DFT results

[DFT-LDA] trigonal PtS3TeV (P3m1, #156): net spin moment = 0.18 μ_B/atom
[HSE06 hybrid DFT] monoclinic AuMnO2 (C2/m, #12), on the lattice of AgMnO2: net spin moment = 1.00 μ_B/atom
[r2SCAN+rVV10] cubic AlCo4Ti3 (Im-3m, #229): net spin moment = 0.36 μ_B/atom
[r2SCAN meta-GGA] monoclinic Cl4MoOTl (C2, #5), -1.5% biaxial strain in the (100) plane: net spin moment = 0.14 μ_B/atom
[PBEsol+SOC] RbCrTeS (Cm): net spin moment = 0.75 μ_B/atom
[LDA (VWN)] hexagonal AuEuGe (P-6m2, #187): net spin moment = 2.27 μ_B/atom
[HSE06 hybrid DFT] hcp nickel, +3% shear strain between [1-100] and [11-20] (remark: doubtful: the cell isn't fully relaxed): net spin moment = 0.91 μ_B/atom [experimental value: unstrained Ni (Fm-3m): saturation moment per atom 0.6 μB (bulk)]
[DFT-LDA] VHfS4 (P-6m2), on the lattice of WHfS4: net spin moment = 0.10 μ_B/atom
[LAK] trigonal BaIrO6Pd (P312, #149), -1.6% biaxial strain in the (0001) plane: net spin moment = 0.33 μ_B/atom
[PBEsol+SOC] tetragonal CoPt2Sn (P4/mmm, #123) (remark: not the ground state): net spin moment = 0.27 μ_B/atom
[r2SCAN meta-GGA] tetragonal MoNi3 (I4/mmm, #139), on the lattice of MoPt3: net spin moment = 0.14 μ_B/atom
[HSE12s] cubic MnZn4Zr (F-43m, #216): net spin moment = 0.44 μ_B/atom
[HSE06 hybrid DFT] tetragonal C2Cr2Sr (I4/mmm, #139), +1% biaxial strain in the (001) plane: net spin moment = 0.97 μ_B/atom
[r2SCAN+rVV10] tetragonal CoGaNi2 (P4/mmm, #123), -3% uniaxial strain along [001], other dimensions held: net spin moment = 0.54 μ_B/atom
[EV93] tetragonal F4Rb2V (I4/mmm, #139), +1% biaxial strain in the (001) plane, other dimensions held: net spin moment = 0.00 μ_B/atom
[DFT (PBEsol)] Co4MnNi3B4 (Amm2): net spin moment = 0.49 μ_B/atom
[DFT-LDA] monoclinic Cd2ClI5Mn (Cm, #8), +1.5% uniaxial strain along [100]: net spin moment = 0.56 μ_B/atom
[DFT (PBEsol)] cubic Co3Ni (Pm-3m, #221), at 3 GPa: net spin moment = 1.38 μ_B/atom
[PBEsol+SOC] cubic AlCoNbNi (F-43m, #216): net spin moment = 0.20 μ_B/atom
[r2SCAN meta-GGA] trigonal BaFeO6Ru (P312, #149): net spin moment = 0.67 μ_B/atom
[DFT-LDA] ZrTiCl4F2 (I4/mmm): net spin moment = 0.21 μ_B/atom
[r2SCAN+rVV10] triclinic F4MoN2 (P-1, #2), +1.6% uniaxial strain along [100]: net spin moment = 0.29 μ_B/atom
[optB88-vdW+U+SOC] hexagonal AuNd2Si2Zn (P-6m2, #187): net spin moment = 1.12 μ_B/atom
[r2SCAN meta-GGA] cubic CuFeHf2 (Fm-3m, #225): net spin moment = 0.09 μ_B/atom
[r2SCAN meta-GGA] CuRh2Zn (I-4m2), on the lattice of IrRh2Zn: net spin moment = 0.28 μ_B/atom
[rVV10] triclinic C2CoN2S2 (P-1, #2): net spin moment = 0.00 μ_B/atom
[WC] hcp Co (P63/mmc): net spin moment = 1.56 μ_B/atom [experimental value: saturation moment per atom 1.7 μB (hcp)]
[HISS] Li3CeBi2 (P-3m1), -1.5% biaxial strain in the (10-10) plane: net spin moment = 0.17 μ_B/atom
[vdW-DF2] tetragonal CaCrMnP2 (I-4m2, #119), +3% biaxial strain in the (100) plane, other dimensions held: net spin moment = 0.64 μ_B/atom
[HSE06 hybrid DFT] InGaAlVAs4 (Pm), +0.8% uniaxial strain along [100]: net spin moment = 0.25 μ_B/atom
[r2SCAN+rVV10] hexagonal MoTe4V (P-6m2, #187): net spin moment = 0.17 μ_B/atom
[DFT (PBEsol)] triclinic MnS4V2 (P-1, #2), on the lattice of MnCr2S4: net spin moment = 0.00 μ_B/atom